Computed values

* zinc-blende AlP in F-43m, -0.8% uniaxial strain along [110]: r2SCAN atomic volume 20 Å³ per atom
* GaAs in P6$_3$/mmc, #194: rSCAN formation enthalpy 0.0 eV per atom; vs experimental value: GaAs (F-43m): formation enthalpy -71 kJ/mol (298 K)
* BAl$_3$As$_4$ in Amm2, #38, under biaxial strain of -1.5% in the (100) plane: GLLB-SC conduction-band effective mass 0.18 mₑ
* CaF2-type CoSi$_2$, under biaxial strain of -2.25% in the (110) plane: PBE DOS near E$_F$ (about ±0.2 eV) 0.333 states/eV per atom, mean carrier speed at the Fermi energy 7.481 10⁵ m/s
* PtPdNi$_2$Ge$_4$ in Pm, #6: PBE (remark: doubtful: the average over energy may be far from the value at the Fermi level itself, and can even change the other way) DOS near E$_F$ (about ±0.2 eV) 0.348 states/eV per atom
* MoO$_2$Br$_2$ in Cc, #9: HSE06@PBE calculated smallest valence-to-conduction band gap at the same k-point 2.317 eV
* ordered In$_{0.25}$Al$_{0.75}$P in P3m1, #156, under biaxial strain of +3% in the (11$\bar{2}$0) plane: PBEsol conduction-band effective mass 0.38 mₑ
* Li4AgF5 in R-3m, +3% biaxial strain in the (0001) plane: LDA E(ε) − E(0) 7.728 meV/atom, ⟨σ$_∥$⟩ (tension positive) 4.497 GPa
* MoSSe in P-6m2: r2SCAN+rVV10 calculated smallest valence-to-conduction band gap at the same k-point 0.980 eV
* Sc3SbTe6 in R3m: PET-MAD-S 1.6 (machine-learned potential) (remark: doubtful: it includes the strain energy of another functional's geometry) formation enthalpy -1.1 eV per atom
* HfSiO$_4$ in C2, #5, under 4 GPa pressure: PBEsol (remark: doubtful) m$_h$* (harmonic average over directions) 2.976 mₑ
* InAgO in Cmme, at 15 GPa: revPBE DOS near E$_F$ (about ±0.4 eV) 0.154 states/eV per atom